Computed values

Ti12SnSb3 (space group Pmmm), (011) surface
functional: r2SCAN meta-GGA
E_surf: 1.6 J m⁻²

Tb₂Ni₂In (111) (space group Cmmm), treated as non-magnetic
functional: r2SCAN meta-GGA
E_surf: 1.2 J m⁻²

Hf₂NiAl₃ (01-12) (space group R-3m), treated as non-magnetic
functional: r2SCAN meta-GGA
E_surf: 2.1 J m⁻²

ZnAl₂GeN₄ (110) (space group Pmn2₁)
functional: r²SCAN+rVV10
E_surf: 2.2 J m⁻²

Lu2Cu2Sn (space group P4/mbm), (001) surface
functional: r2SCAN meta-GGA
E_surf: 1.5 J m⁻²

MgPd₂Au (100) (space group I4/mmm)
functional: r2SCAN meta-GGA
E_surf: 1.4 J m⁻²

chalcopyrite MgSiAs2 (space group I-42d), (103) surface
functional: r²SCAN+rVV10
E_surf: 1.0 J m⁻²

MgTi2Al3 (space group Cmmm), (131) surface
functional: r2SCAN meta-GGA
E_surf: 1.5 J m⁻²

Zr₂Zn₂Al (150) (space group Cmmm)
functional: r2SCAN meta-GGA
E_surf: 1.8 J m⁻²

TiV₃C₂As₂ (10-10) (space group P3m1)
functional: r2SCAN meta-GGA
E_surf: 1.8 J m⁻²

CdGa₄Sb₄Se (152) (space group Imm2)
functional: r2SCAN meta-GGA
E_surf: 0.5 J m⁻²

NbMoB (101) (space group Cmcm)
functional: r2SCAN meta-GGA
E_surf: 3.1 J m⁻²